Computed values

* TaMnP (space group P4/nmm): AM05 mean density of states in a window of roughly ±0.2 eV centred on E$_F$ 0.574 states/eV per atom, DOS spin polarization near E$_F$ -1.91 %, largest local spin magnetic moment μ$_{spin}$ 1.610 Bohr magnetons